DFT results

GGA-PBEsol run on Au3Ag2In (space group P2/m, no. 10) finished: lowest optical phonon at the zone centre (negative if imaginary) = 50.65 cm⁻¹
EAM (force field) run on W6Mo (space group C2/m, no. 12) finished: lowest optical phonon at the zone centre (negative if imaginary) = 94.34 cm⁻¹
r²SCAN run on MnRuCoSn (space group F-43m, no. 216) finished: lowest optical phonon at the zone centre (negative if imaginary) = 184.9 cm⁻¹
MACE-MPA-0 (machine-learned potential) run on Mg2CdZnSe4 (space group I-42m) finished: lowest optical phonon at the zone centre (negative if imaginary) = 56.47 cm⁻¹
GGA-PBEsol run on CaYAgAl (space group F-43m, no. 216) finished: lowest optical phonon at the zone centre (negative if imaginary) = 79.86 cm⁻¹
GGA-PBEsol run on Sc6TaO12 (space group R-3, no. 148) finished: lowest optical phonon at the zone centre (negative if imaginary) = 119.5 cm⁻¹
PET-OMat-S (machine-learned potential) run on Co4Pd3 (space group Immm, no. 71) finished: lowest optical phonon at the zone centre (negative if imaginary) = 77.52 cm⁻¹
GGA-PBEsol run on Bi2SeO6 (space group Ccce, no. 68) finished: lowest optical phonon at the zone centre (negative if imaginary) = 56.05 cm⁻¹
PET-MAD-S 1.6 (machine-learned potential) run on Ca3Ga2Ge4 (space group C2/m, no. 12) finished: lowest optical phonon at the zone centre (negative if imaginary) = 66.80 cm⁻¹
PET-OMat-S (machine-learned potential) run on Ca2MgIn6 (space group P-3m1) finished: lowest optical phonon at the zone centre (negative if imaginary) = 30.21 cm⁻¹
MACE-MPA-0 (machine-learned potential) run on MnRuNiAl (space group F-43m, no. 216) finished: lowest optical phonon at the zone centre (negative if imaginary) = 192.7 cm⁻¹
GGA-PBEsol run on Ti4InSnC2 (space group P-6m2) finished: lowest optical phonon at the zone centre (negative if imaginary) = 68.88 cm⁻¹